First-principles data

* C18H30CoN8O10 (space group No. 2): r²SCAN+rVV10 minimum Co–O interatomic distance 2.09 Å
* LiTl3Pa2Te6 (space group No. 12): r²SCAN+rVV10 minimum Pa–Te interatomic distance 3.08 Å, minimum Li–Te interatomic distance 3.11 Å, minimum Tl–Te interatomic distance 3.41 Å
* Cu2Au7Al2 (space group No. 12): r²SCAN minimum Au–Al interatomic distance 2.56 Å, minimum Cu–Au interatomic distance 2.65 Å
* LaGeS3 (space group No. 33): r²SCAN minimum Ge–S interatomic distance 2.27 Å, minimum La–S interatomic distance 2.98 Å
* Ta6Al7 (space group No. 166): r²SCAN shortest Al–Al bond length 2.53 Å, shortest Ta–Ta bond length 2.55 Å, minimum Ta–Al interatomic distance 2.81 Å
* Y2GeSb (space group Cmcm): r²SCAN+rVV10 shortest Ge–Ge bond length 2.86 Å, minimum Y–Sb interatomic distance 2.97 Å
* K2PbPuCl8 (space group Pmmm): r²SCAN+rVV10 minimum Pu–Cl interatomic distance 2.69 Å, minimum Pb–Cl interatomic distance 2.95 Å, minimum K–Cl interatomic distance 3.06 Å
* Li2MgUTe4 (space group No. 10): r²SCAN+rVV10 minimum Li–Te interatomic distance 2.98 Å, minimum Mg–Te interatomic distance 2.98 Å, minimum U–Te interatomic distance 3.02 Å